We ran LDA on HfSn3Se8 (space group P2/m) (remark: doubtful: it includes the strain energy of another functional's geometry) and found that its ΔE_f is -0.56 eV per atom. We ran revPBE on YScGa2O6 (space group R3) and found that its ΔE_f is -2.45 eV per atom. When HfSiO4 (space group I41md) is calculated with LDA (remark: doubtful: it includes the strain energy of another functional's geometry), the ΔE_f is -3.28 eV per atom. As measured, HfSiO4 (hafnon (zircon structure), I41/amd) has a formation enthalpy of -2050.6 kJ/mol (298 K, drop solution calorimetry). When CoNiAs2 (space group Pmma) is calculated with PBEsol, the ΔE_f is -0.32 eV per atom. We ran PBEsol on CsGeCl3 (space group P21/m) and found that its ΔE_f is -1.40 eV per atom. When ordered Hf0.5Ti0.5MoO4 (space group Pmmm) is calculated with PBE, the ΔE_f is -2.43 eV per atom. We ran rev-vdW-DF2 on a 2D sheet of Sn3SSe5 (space group P31m) (1 layer) and found that its ΔE_f is -0.29 eV per atom. When FeB-type HfSi is calculated with PBE, the ΔE_f is -0.82 eV per atom. Experimentally, HfSi (Pnma) has a formation enthalpy of -34 kcal/mol, or -0.737 eV/atom (298 K, listed as formation energy). When Li5PCl2 (space group P2/m) is calculated with MACE-MPA-0 (machine-learned potential), the ΔE_f is -1.25 eV per atom. When W2MoSi3Ge3 (space group C2) is calculated with PBEsol, the ΔE_f is -0.20 eV per atom. We ran rev-vdW-DF2 on Ni2GeSi (space group P21/m) (remark: doubtful: it includes the strain energy of another functional's geometry) and found that its ΔE_f is -0.41 eV per atom. When Hf3ZrS5Se3 (space group Cm) is calculated with PBE+D3(BJ), the ΔE_f is -1.55 eV per atom. When Cd2Hg4S3Te3 (space group P3m1) is calculated with PBE, the ΔE_f is -0.33 eV per atom. When TiAlO3 (space group R3c) is calculated with SevenNet-0 (machine-learned potential), the ΔE_f is -2.87 eV per atom. We ran PET-OMat-S+D3(BJ) (machine-learned potential) on a sheet of WMoTe4 (space group C2/m) (1 layer) and found that its ΔE_f is -0.05 eV per atom. When MoP (space group P63/mmc) is calculated with PET-OMAD-S (machine-learned potential), the ΔE_f is -0.67 eV per atom. We ran PBE on PtNiGeSi (space group P21/m) (remark: doubtful: it includes the strain energy of another functional's geometry) and found that its ΔE_f is -0.46 eV per atom. When CuS2 (space group Pa-3) is calculated with PBEsol, the ΔE_f is -0.20 eV per atom. We ran PBEsol on Na3Li3Cl4I2 (space group P2/m) and found that its ΔE_f is -1.67 eV per atom. We ran PBEsol on Nb5CrGa2 (space group P-4m2) and found that its ΔE_f is -0.15 eV per atom. We ran PET-OMat-S (machine-learned potential) on Pb3CdTe4 (space group C2/m) and found that its ΔE_f is -0.38 eV per atom. We ran PBEsol on SiO2 (space group P21) (remark: doubtful: it includes the strain energy of another functional's geometry) and found that its ΔE_f is -2.88 eV per atom. As measured, SiO2 (chalcedony, P3121) has a formation enthalpy of -909.11 kJ/mol (298.15 K). We ran SCAN on ordered AlTa0.5Nb0.5O4 (space group Cm) (remark: doubtful: it includes the strain energy of another functional's geometry) and found that its ΔE_f is -3.23 eV per atom. When Ba2SnPbO6 (space group Fm-3m) is calculated with MACE-MPA-0 (machine-learned potential), the ΔE_f is -2.07 eV per atom. We ran PBE on Cs2S3 (space group Cmc21) (remark: doubtful: it includes the strain energy of another functional's geometry) and found that its ΔE_f is -1.01 eV per atom. When ScGaAlInO6 (space group R3) is calculated with MACE-MPA-0 (machine-learned potential), the ΔE_f is -2.57 eV per atom. We ran MACE-MPA-0+D3(BJ) (machine-learned potential) on ordered InTe0.375Se0.375S0.25 (space group P3m1) and found that its ΔE_f is -0.42 eV per atom. When a 2D sheet of Sn3S2Te2Se2 is calculated with PBEsol, the ΔE_f is -0.25 eV per atom. We ran r2SCAN on ordered Sn0.5Ge0.25Si0.25 (space group P3m1) and found that its ΔE_f is 0.14 eV per atom. When BiSb3Se2S4 (space group Pm) is calculated with PBE (remark: doubtful: it includes the strain energy of another functional's geometry), the ΔE_f is -0.26 eV per atom. When HfSSe (space group P3m1) is calculated with LDA, the ΔE_f is -1.52 eV per atom. We ran SevenNet-0 (machine-learned potential) on ordered Cd2Sn0.5Si0.5O4 (space group C2/m) and found that its ΔE_f is -1.48 eV per atom.